Computed values

Calculations on one impact of a neutral 15 eV Ar atom on single layer of WS2 (incident along the normal, aimed at a point 0.1 Å from the highest atom, which is S, on a line that passes 0.10 Å from S at the top and 1.73 Å from W 1.6 Å below the top, slab at 0 K, depths below the host's highest atom, negative above it) with r2SCAN molecular dynamics (remark: one trajectory, not a mean) yield a nearest-neighbor distance of the projectile at t = 1.3 fs of 3.74 Å, a nearest-neighbor distance of the projectile at t = 8.9 fs of 3.09 Å, a nearest-neighbor distance of the projectile at t = 16.7 fs of 2.46 Å, a nearest-neighbor distance of the projectile at t = 25.1 fs of 1.91 Å, a nearest-neighbor distance of the projectile at t = 29.4 fs of 1.80 Å and a nearest-neighbor distance of the projectile at t = 58.5 fs of 2.49 Å.
Calculations on the band of the torsion of CH3 bonded to C (mixed with the rock of CH3 bonded to C; one mode per cell) at the reacting site after the step Ru(dmbd)(CO)3 → Ru(dmbd)(CO)2* + CO* (dmbd = 2,3-dimethylbutadiene) on adsorbate-free Al(111) (1.1 nm² cell) with r2SCAN+rVV10 (remark: not checked against measurements; the product may have lower forms) yield an IR intensity per cell with the field normal to the surface of 0.3 km/mol.
Calculations on the As_{Ga}–H_{i} pair in zinc blende gallium monoarsenide [F-43m] (net spin 1 μB at charge 0 and 0 μB at charge -1) with r2SCAN meta-GGA (remark: one charge is never the lowest (negative U); such barriers missed their lab check, and real ones can be far lower) yield a height of the crossing point above the initial-state minimum in the configuration coordinate diagram, electron capture at q = 0 of 0.00 eV, a non-radiative electron-capture barrier by Marcus theory, starting from charge state 0 of 0.00 eV, a classical hole capture barrier at charge -1 from the configuration coordinate diagram of 2.14 eV and a Marcus barrier height for hole trapping at the defect with charge -1 of 1.59 eV.
With HSE06 ΔSCF on r2SCAN geometries, we obtain for an O atom (neighbours Ga at 1.87 Å (which has 4 O), In at 2.14 Å (6 O), In at 2.24 Å (5 O), In at 2.32 Å (4 O); 2.65 Å from the defect) at an O vacancy with one H 2.9 Å away (charge -1; as H on metal; the missing O was bonded to 2 In, 1 Ga and 1 Zn; the metals nearest to the vacant site are Ga at 1.6 Å, In at 1.9 Å, Zn at 2.3 Å, In at 2.3 Å and Zn at 3.0 Å) in In-Ga-Zn oxide (amorphous, 2:1:1 metal atomic ratio) (remark: not checked against measurements; a learned potential made the glass; it may ionize in a larger cell; metals trap two of the electrons, and in HSE06 such forms are almost never as stable as charge +1; without the cell's charged background, about 0.2 eV higher per unit of positive charge) an oxygen 1s core-level binding energy minus its mean value in the film without defects of -0.36 eV.